Within r²SCAN, the hcp-Ru(0001)/bcc-Mo(110) interface (listed from the bottom up, matched at 15:14 surface cells, strained by up to 1.4%, each crystal's close-packed rows turned from the last one's by 11°) (remark: an idealized interface) is found to have a Bader charge per area on the lower Ru (positive = electron loss) of -3.1 e/nm² and a Bader charge per area on the upper Mo (positive = electron loss) of 3.1 e/nm².
the hcp Ru(0001) / 2 atomic planes of bcc Ta(110) / hcp Ru(0001) junction (listed from the bottom up, matched at 11:9:11 surface cells, strained by up to 0.1%, each crystal's close-packed rows turned from the last one's by 5° then 5°) was studied in r²SCAN (remark: an idealized interface), where its Bader charge per area on the lower Ru (positive = electron loss) equals -5.4 e/nm², its Bader charge per area on the Ta (positive = electron loss) equals 10.8 e/nm² and its Bader charge per area on the upper Ru (positive = electron loss) equals -5.4 e/nm².
Within r²SCAN, the hcp Ru(0001) / about 10 Å of melt-quenched TaN / hcp Ru(0001) junction (the lowest in energy of 3 small samples, listed from the bottom up, close-packed rows parallel) (remark: a learned potential made the glass) is found to have a Bader charge per area on the lower Ru (positive = electron loss) of -0.3 e/nm², a Bader charge per area on the TaN (positive = electron deficit) of 5.2 e/nm² and a Bader charge per area on the upper Ru (positive = electron loss) of -4.9 e/nm².